compound; case; functional; remark; O–O bond length [Å]; wavenumber of the highest harmonic normal mode of the defect in a frozen host [1/cm]; mean QTAIM charge of those O atoms [e]
interstitial molecular O2 in low-density amorphous InGaZnO4 (ρ = 4.75 g/cm³); charge state 0, S = 1 O2 molecule, metal coordination number 0 for both O atoms; r2SCAN meta-GGA; a learned potential made the glass; 1.205; 1608; -0.02
O_i in a-In-Ga-Zn-O (In:Ga:Zn = 4:1:1); charge 0, as a peroxide ion, with O bonded to Zn at 2.08 Å, In at 2.16 Å, and O bonded to In at 2.18 Å, In at 2.31 Å, Zn at 2.36 Å; r2SCAN meta-GGA; a learned potential made the glass; 1.477; 874; -0.70